With DFT (r2SCAN), we obtain for diffusion of the Ti self-interstitial along the Σ5 (310)[001] symmetric tilt grain boundary in rock-salt TiN (remark: not checked against measurements) an energy of the defect at the boundary minus that of the same defect in bulk TiN of -7.73 eV.